Computed values

Calculations on neutral V_Ta in M'-type TaYO4 (pure-element reservoirs, 24-atom supercell) with LDA (remark: doubtful: it includes the strain energy of another functional's geometry) yield an E_form of 18.51 eV.
Calculations on the (11-20) wurtzite ZnTe surface (P63mc) (film thickness 6.4 Å) with PBEsol yield an ionization potential (IP) of 5.47 eV. Measurements on ZnTe (F-43m) find an ionisation energy of 5.79 eV.
With PBEsol, we obtain for Zn_Ga (site 3 of 5) in trigonal AlGa5As6 (P3m1) (1 in every 20 substituted) a ΔE_sub of 0.68 eV.
Calculations on neutral V_O (site 7 of 9) in triclinic YLaO3 (P1) (pure-element reservoirs, 30-atom supercell) with PBEsol (remark: doubtful: it includes the strain energy of another functional's geometry) yield an E_form of 6.77 eV.
With r²SCAN, we obtain for hexagonal Zr2Pd12GeSi3 (P-6) a theoretical density of 9.862 g/cm3, an average nearest-neighbor distance ⟨dNN⟩ of 2.594 angstrom, a unit cell dimension a of 7.268 angstrom, a c of 5.949 angstrom, an average nearest-neighbor distance around Ge (CN = 9) of 2.714 angstrom and an average nearest-neighbor distance around Zr (CN = 9) of 2.733 angstrom.
With LDA, we obtain for Se_P (3-fold site) in trigonal Al5BN4P2 (P3m1) (1 in every 8 substituted) a unit cell dimension a of 3.152 angstrom, a c of 16.53 angstrom, an average bond length at the dopant site (3 nearest neighbors) of 2.118 angstrom and a lattice volume change on a per-atom basis of 0.932 %.
Calculations on a film with its surfaces parallel to the (110) planes of CaTe (roughly 9 angstroms thick) with PBEsol yield a unit cell dimension a of 4.453 angstrom, a unit-cell edge length b of 6.297 angstrom, an average nearest-neighbor distance ⟨dNN⟩ of 3.046 angstrom and a geometric thickness (center to center of the outermost atoms) of 6.909 angstrom.
With PBEsol, we obtain for alpha-Ta2C (P-3m1) (remark: doubtful) an avg. Fermi velocity vF of 4.029 10⁵ m/s.
Calculations on As substituting for Si (site 3 of 10) in Ge2Si5 (R3m) (1 in 30) with PBEsol yield a ΔE_sub of 0.57 eV.
With PBE, we obtain for the (110) tetragonal ordered Sc0.5Al0.5N surface (P4/mmm) (film thickness 6.5 Å) a theoretical Eg^dir of 1.217 eV.
Calculations on the (100) surface of IrCoGeSi (P21) (18.4 Å film) with LDA yield an E_vac − EF of 4.84 eV.
Calculations on the (110) tetragonal NiW surface (P4/mmm) (film thickness 5.6 Å) with r²SCAN yield a surface energy of 3.14 J m-2.
Calculations on a neutral Li vacancy in Heusler LiAg2In (Fm-3m) (32-atom cell, from the pure elements) with PBEsol yield an E_form of 1.56 eV.
Calculations on the (11-20) PbSb2O6-type SrSb2O6 surface (P-31m) (film thickness 5.4 Å) with PBE yield an average nearest-neighbor distance ⟨dNN⟩ of 1.993 angstrom, a height difference between the highest and lowest nuclei in the film of 4.500 angstrom and a shortest nearest-neighbor distance of 1.865 angstrom.
With MACE-MPA-0 (machine-learned potential), we obtain for RbKSn8P6O24 (R3) a polycrystalline shear wave velocity of 1.926 km/s and a θD from elastic constants of 237.2 K.
With TPSS, we obtain for trigonal ordered Ga0.5Al0.5Sb (P3m1) a theoretical largest spacing between adjacent energy levels near the Fermi level of 0.428 eV and a theoretical energy separation between the highest filled and lowest empty states of 0.428 eV.
Calculations on the (001) cubic ReSTe surface (F-43m) (film thickness 5.1 Å) with r²SCAN yield an E_vac − EF of 4.88 eV.
Calculations on the (11-20) trigonal AlGa2SbAs2 surface (P3m1) (film thickness 6.2 Å) with PBEsol yield a surface energy of 0.67 J m-2.
Calculations on the (111) surface of antifluorite Li2S (Fm-3m) (9.9 Å film) with TPSS yield a conduction band minimum below the vacuum level of 0.95 eV.
Calculations on the (100) surface of Ti3NbN4 (I4/mmm) (10.7 Å film) with PBE yield a N(E) within ~0.2 eV of EF of 0.438 states/eV per atom.
With optB88-vdW, we obtain for monoclinic Ga5N2PAs2 (Cm) a theoretical energy band gap of 0.00 eV.
Calculations on cubic InLaSr2 (Fm-3m) with PBE+D3(BJ)+SOC (remark: doubtful: it includes the strain energy of another functional's geometry) yield a heat of formation of 0.03 eV per atom.
With r2SCAN+rVV10, we obtain for PdTiMoS6 (Cm) a heat of formation of -0.88 eV per atom.
With optB88-vdW, we obtain for skutterudite FeSb3 a N(E) within ~0.4 eV of EF of 0.756 states/eV per atom, a DOS spin polarization near EF of -63.49 % and a highest spin magnetic moment among all atomic sites of 0.932 μB.
With WC, we obtain for the (001) surface of SrPtIn2 (Cmcm) (7.9 Å film) a theoretical energy band gap of 0.00 eV.
Calculations on a sheet of Hf2SSe2Te (Pm) (2 layers) with rev-vdW-DF2 (remark: doubtful) yield a conduction band minimum below the vacuum level of 4.89 eV.
Calculations on neutral V_Si in rhombohedral MoSiC2 (R3m) (28-site supercell) with PBE yield a mean radial displacement of the defect's first coordination shell (positive outward) of 0.305 angstrom and a maximum host-atom displacement Δr_max of 0.329 angstrom.
Calculations on the (010) surface of InGaN2 (Cm) (15.1 Å film) with PET-OMAD-S (machine-learned potential) yield a surface energy of 1.55 J m-2.
Calculations on neutral V_Fe in L10 PdFe (P4/mmm) (+1.2% biaxial (001) strain, 32-atom supercell, Fe-rich conditions) with SevenNet-l3i5 (machine-learned potential) yield an E_form of 1.08 eV.
With PBEsol, we obtain for the (100) surface of SrCaTi2O6 (I-42m) (8.1 Å film) a conduction band minimum below the vacuum level of 3.71 eV.
Calculations on Hf_Zr (next to 4 S and 4 Se) in a sheet of ZrSeS2 (1 in every 8 substituted) with r²SCAN (remark: doubtful) yield an ionization potential (IP) of 6.01 eV.
Calculations on neutral V_Ta in hexagonal WTaN2 (P-6m2) (pure-element reservoirs, 36-atom supercell) with PBEsol yield an E_form of 0.02 eV.